Calculated properties

* activated complex in the gas-phase protolytic reaction between AlH(CH3)2 and N2H4 that yields AlH(NH2NH)(CH3) and CH4, singlet path: ωB97X-D3(BJ) magnitude of the imaginary frequency 1495 cm-1, Al-H distance (additional bond between the two reactants) 1.79 Å, Al-H Mayer bond order (additional bond between the two reactants) 0.18, total Hirshfeld charge on the first reactant's atoms -0.02 e
* NH adlayer on the Co/Si-terminated CoSi2(110) surface, 1.21 nm² cell: RPBE//rev-vdW-DF2 (remark: not checked against measurements) mean formation energy per adsorbate (0.8 per nm², against NH3(g) and H2(g)) -0.26 eV, mean formation energy per adsorbate (2.5 per nm², against NH3(g) and H2(g)) -0.28 eV, mean formation energy per adsorbate (4.9 per nm², against NH3(g) and H2(g)) -0.25 eV
* substitutional fluorine impurity (F_O) in amorphous In2O3, charge +1, as a fluoride ion, with F bonded to In at 2.17 Å, In at 2.23 Å, In at 2.37 Å, In at 2.64 Å: r²SCAN (remark: a learned potential made the glass) highest harmonic wavenumber of the defect's atoms, with the host held 388 cm-1, Bader charge of that F -0.81 e
* wurtzite aluminium nitride, silicon at the nitrogen position (SiN), charge +2, spin 3/2, about C3v symmetry, nucleus: Al with 4 N at 1.86 to 2.11 Å, 1 Si at 2.42 Å and 3 Al at 2.61 Å, 2.42 Å from the atom with the most spin: PBEsol on HSE06 geometries (remark: the isotropic part lacks core polarization) isotropic ²⁷Al hyperfine coupling a -8.19 MHz, axial ²⁷Al hyperfine coupling b (A∥ = a + 2b) 2.81 MHz